bare W(110) versus amorphous Si<sub>3</sub>N<sub>4</sub> with surface densities of 4.3 nm⁻² NH<sub>2</sub> and 4.3 nm⁻² NH, initial uptake of tetrakis(dimethylamido)hafnium after the inhibitor hexafluoroacetylacetone (enol) (100 Pa; a layer with a one-molecule gap in each cell wherever it stays), precursor supplied at 10 Pa by transition-state theory on optB88-vdW//r²SCAN+rVV10 (no better than guessing on published processes) (remark: r2SCAN+rVV10 missed its lab check on sticking probabilities; first steps on ideal surfaces, not a film's selectivity; one patch of a glass that a learned potential made; the slab has a lower form; this approach missed its lab check on selectivity; uptake on Si3N4 may be too low; uptake on W(110) may be too high) => log10 of the uptake rate on W(110) over that on Si3N4 (150 °C) -0.3, log10 of the uptake rate on W(110) over that on Si3N4 (250 °C) -0.7, log10 of the uptake rate on W(110) over that on Si3N4 (350 °C) -1.0